First-principles data

ωB97M-V//ωB97X-D3(BJ) gives the gas-phase dissociation GaMe2(SH)⁺ → GaMe2⁺ + SH (remark: not checked against measurements) a ΔE of dissociation at 0 K of 0.75 eV.

RPBE//rev-vdW-DF2 predicts that the reaction MoOCl2* → MoOCl* + Cl* on Si-terminated hexagonal MoSi2(10-11) has a reaction barrier measured from the adsorbed reactant of 0.81 eV.

RPBE//rev-vdW-DF2 gives SiH3Cl(ads) → SiH3(ads) + Cl(ads) on Ni-terminated δ-Ni2Si(100) (axes b < a < c) (remark: the barrier may be too low, as DFT didn't follow the whole path; it probably has a faster way to split) a reaction barrier measured from the adsorbed reactant of 0.66 eV and a transition-state level on the energy profile, with the gas-phase reactant as zero of -0.40 eV.

r2SCAN meta-GGA gives an In atom (bonded to 5 O and 1 H; to 6 O without the defect; 1.98 Å from the defect) at an O vacancy holding one H (charge -1; as H on metal; the missing O was bonded to 2 In, 1 Ga and 1 Zn; nearest metals In at 2.1 Å, Ga at 2.1 Å, Zn at 2.2 Å, In at 2.3 Å and Zn at 3.3 Å) in amorphous InGaZnO4 (remark: not checked against measurements; a learned potential made the glass; it may ionize in a larger cell; metals trap two of the electrons, and in HSE06 such forms are almost never as stable as charge +1; without the cell's charged background, about 0.2 eV higher per unit of positive charge; with the core hole its sign may differ) an initial-state In 1s binding energy relative to the average for indium in the defect-free film of 0.11 eV and an In 1s BE shift (initial state only, same atom, defective minus pristine) of 0.10 eV.

ωB97M-V//PBE0-D3(BJ) predicts that the gas-phase reaction Co(acac)(C2H4)2 + NH3 → Co(NH2)(C2H4)2 + Hacac (acac: acetylacetonato) (remark: not checked against measurements; a ground state's spin is unsure) has a 298 K reaction enthalpy of 125.5 kJ/mol, a free energy change ΔG for the reaction at 298 K, 1 bar of 112 kJ/mol, a free energy change ΔG for the reaction at 500 K, 1 bar of 101 kJ/mol and a free energy change ΔG for the reaction at 700 K, 1 bar of 90 kJ/mol.

r2SCAN+rVV10 predicts that a Ga atom (bonded to 3 O of the surface) of the adsorbed product of the step O-H* + (O)2GaEt* → (O)3Ga* + C2H6 (earlier: GaEt3 binds at O-H and loses Et as C2H6, then the grafted group loses Et as C2H6 to another O-H) on OH-terminated amorphous SiO2 (4.1 OH nm⁻²) (coverage 0.69 per nm²) (remark: one small patch, and a learned potential made the glass; the surface is metastable, as it has a lower form; the product may have lower forms) has a shortest Ga–O bond length to the surface of 1.76 Å, a Ga-O bond length to surface (max) of 1.79 Å and a height relative to the topmost heavy atom of the surface before adsorption of -0.5 Å.

transition-state theory on HSE06-D3(BJ)//r2SCAN+rVV10 gives bis(ethylcyclopentadienyl)ruthenium adsorbed on a full inhibitor layer of acetic acid (bound by AcOH + OH* → C2H3O2* + H2O; 5.4 per nm²) on amorphous Al2O3 surface with an OH density of 7.2 nm⁻² (1.11 nm² cell, gas at 10 Pa) (remark: not checked against measurements; crowded by its periodic images; one patch of a glass that a learned potential made; the reference layer relaxed to a lower form; the slab has a lower form; with estimated vibrations) a log10 of the equilibrium fractional coverage by the intact molecule at 250 °C, ignoring reactions of -7.0.

optB88-vdW//rev-vdW-DF2 predicts that SiH2Cl2 on Si-terminated NiSi2(111) (remark: the same calculation in rev-vdW-DF2 missed its lab check on binding energies) has a harmonic ΔG_ads at 200 °C, 10 Pa of 0.71 eV, a harmonic ΔG_ads at 300 °C, 10 Pa of 0.94 eV and a harmonic ΔG_ads at 400 °C, 10 Pa of 1.16 eV.

HSE06 hybrid DFT gives a Ga dangling bond (backed by three N) near the interface of Si3N4 on the polar faces of Al0.25Ga0.75N (0.6 Å into the Al0.25Ga0.75N from interface 1, the metal face, (0001), of Al0.25Ga0.75N against Si3N4) (remark: one site in one model; a metastable level; the defect moves or rebonds away from this site; this method failed its lab check on Si and SiC) an ε(0/-1) − E_VBM, Al0.25Ga0.75N of 2.43 eV, a conduction band minimum of Al0.25Ga0.75N minus the (0/-1) charge transition level of 1.29 eV, an Et − Ev (0/-1), a-Si3N4 of 1.69 eV and a CTL (0/-1) depth below the a-Si3N4 CBM of 2.75 eV.

r2SCAN ΔSCF on r2SCAN+rVV10 geometries predicts that an O atom (in C4H10AlO; bonded to C and Al, and to W of the surface) of reacted AlMe2(OiPr) (split into C4H10AlO (on W) and CH3 (on W)) on clean W(110) (coverage 0.88 per nm²) (remark: its lab check passed, but had no case like this; other products may be lower) has a BE(O 1s) relative to the Fermi edge with single-line experimental calibration of 531.59 eV.

HSE06-D3(BJ)//r2SCAN+rVV10 predicts that the reaction [C4H9O3P]H* + Hf(OtBu)4 → [C4H9O3P]Hf(OtBu)3* + tBuOH (Hf(OtBu)4 = tetrakis(tert-butoxo)hafnium) at a full inhibitor layer of butylphosphonic acid (bound by BuPO3H2 + OH* → PC4H10O3* + H2O; 3.3 per nm²), less one molecule per cell, on amorphous HfO2 surface with an OH density of 6.7 nm⁻² (1.19 nm² cell) (remark: not checked against measurements; one patch of a glass that a learned potential made; other bonds change too) has an energy of the adsorbed products relative to the separated reactants of -1.16 eV and a ΔE_rxn (separated reactants → separated products) of -0.41 eV.

r2SCAN meta-GGA gives decohesion between adjacent (100) planes in iron monoaluminide (FeAl) (space group Pm-3m, No. 221) (cut between atomic planes 1.42 Å apart, with Fe outermost on one side and Al on the other, reconstructed in a cell of 2.84 × 5.68 Å) (remark: not checked against measurements; a lower, probably false magnetic state was set aside) a relaxed work of separation W_sep for the lowest-energy structure found with r2SCAN (both surfaces combined) of 4.97 J/m^2.

PBE0-D3(BJ)//ωB97X-D3(BJ) predicts that the ionizing electron–CH3CHF2 collision in the gas phase that yields the CHF2 cation, a neutral CH3 fragment and 2 free electrons (parent molecule: 1,1-difluoroethane) has a thermodynamic energy threshold E_thr at 0 K of 12.76 eV.

r2SCAN + spin-orbit coupling predicts that Mo2N (space group I41/amd) (r2SCAN structure) (remark: the lattice has imaginary phonons at 295 K in one or more functionals) has an average carrier speed at the Fermi level of 4.50 ×10⁵ m/s.

r2SCAN on HSE06 geometries gives C on Si's site next to a vacancy of Si in 4H-SiC (space group P63mc) (4H polytype, charge -1, spin 3/2, on the hexagonal site of Si and the quasi-cubic site of Si, about Cs symmetry, nucleus: C with 3 Si at 1.83 Å, 3.63 Å from the atom with the most spin) (remark: in a test radical the isotropic part was over 25% off the all-electron value) an isotropic ¹³C hyperfine coupling constant of 57.3 MHz and a dipolar ¹³C hyperfine coupling constant T (A∥ = a_iso + 2T) of 16.0 MHz.

rev-vdW-DF2 predicts that the elementary step CH3CH(CH3)NCCHNC(CH3)CH3* → CH3CH(CH3)NCCH* + CH3C(CH3)N* on CoSi(100) with mixed Co/Si termination (remark: not checked against measurements) has a reaction energy with each species adsorbed separately of -0.08 eV.

optB88-vdW on rev-vdW-DF2 geometries predicts that an ordered monolayer of the thiol C11H24OS (R-SH → RS* + ½ H2, R = 11-hydroxyundecyl) on bare Co(0001) (3.81 molecules per nm², 1 per cell) (remark: this kind of calculation missed its lab check; such changes were mostly too negative; noisy by about 0.05 eV) has a work function change upon coating of -2.65 eV.

ωB97X-D3(BJ) gives ligand exchange between Rh(CH2CHCH2)(CO)2 and SiH3N(CH3)2 to give Rh(N(CH3)2)(CO)2 and SiH3CH2CHCH2 in the gas phase a Rh–C interatomic distance for the bond that reacts in the first reactant of 2.17 Å, a Mayer's bond order for the reacting rhodium-carbon bond in the first-listed reactant of 1.51, a Hirshfeld charge of Rh in the first reactant of 0.16 e, a second reactant's reacting Si–N bond length of 1.72 Å, a Mayer bond order of the reacting Si-N bond in the second reactant of 1.11 and a Hirshfeld charge of the silicon atom in the second reactant of 0.34 e.

HSE06 on r2SCAN geometries gives the N recoil in aluminum nitride (AlN) (space group P6_3mc, No. 186) (wurtzite structure, bonded to 4 Al, 192-atom cell at 0 K, kicked about 3° off [11-20], 38° from pointing at a bonded neighbour, on a line that passes 0.2 Å from the N atom 3.1 Å ahead, one trajectory after a recoil of 20.6 eV) (remark: not checked against measurements) a trajectory maximum of E_pot − E_pot(perfect crystal) of 16.61 eV.

LAK on r2SCAN geometries predicts that an In atom (bonded to 5 O at 2.08 to 2.22 Å) in amorphous oxide with a metal composition of In:Ga:Zn = 5:1:6 (defect-free, quenched sample 1) (remark: such values missed their lab check, which had only other elements; a learned potential made the glass) has a ¹¹⁵In NMR quadrupolar coupling parameter C_Q of 202 MHz.

HSE06 on r2SCAN geometries predicts that an In atom (bonded to 4 O; 2.96 Å from the defect) at an O vacancy (charge +2; the missing O was bonded to 4 In; nearest metals In at 2.1 Å, In at 2.2 Å, In at 2.9 Å, In at 3.0 Å and In at 3.9 Å) in amorphous In2O3 (remark: such values missed their lab check, which had only other elements; a learned potential made the glass) has a ¹¹⁵In NMR quadrupolar coupling parameter C_Q of -312 MHz.

rev-vdW-DF2 predicts that CH3C(CH2)(CH3)N* dissociation into CH3C(CH3)N* and CH2* on Mo(111) (remark: this method missed its lab check) has a reaction barrier measured from the adsorbed reactant of 0.73 eV.

ωB97M-V//ωB97X-D3(BJ) predicts that the gas-phase dissociative electron attachment e⁻ + IrCp(CO)(NCMe) → Ir(CO)(NCMe) + Cp⁻ (NCMe: acetonitrile) (remark: not checked against measurements) has a thermodynamic energy threshold E_thr at 0 K of 1.27 eV.

CCSD(T)//PBE0-D3(BJ) gives the gas-phase reaction PH2Ph → PH + C6H6 (remark: not checked against measurements; a structure keeps a stray imaginary mode; a large T1 diagnostic; the products need a change of spin) a ΔH‡_298K for a single step of 245.2 kJ/mol.